DFT results

- Ba2In6Sn [P-3m1, trigonal]: r2SCAN imaginary dielectric function ε_2 (interband only) at 0.5 eV 114, imaginary dielectric function ε_2 (interband only) at 0.75 eV 52, imaginary dielectric function ε_2 (interband only) at 1 eV 46, imaginary dielectric function ε_2 (interband only) at 1.25 eV 43, imaginary dielectric function ε_2 (interband only) at 1.5 eV 33, imaginary dielectric function ε_2 (interband only) at 2 eV 19
- BaRhPdSb2 [P4/nmm, tetragonal]: r2SCAN density of states at the Fermi level with spin-orbit coupling 0.63 per eV per atom
- NaScCrCl6 [C2/c, monoclinic]: r2SCAN+U+rVV10 magnetic moment on the chromium atom 3.46 μ_B
- C17H15NO4 [P1, triclinic]: r2SCAN+rVV10 effective hole mass along a direction 19 degrees from the crystallographic b axis 11 m₀, effective mass of holes at 24° to the bc-plane normal 19 m₀, hole effective mass at 15° from [1−11] 25 m₀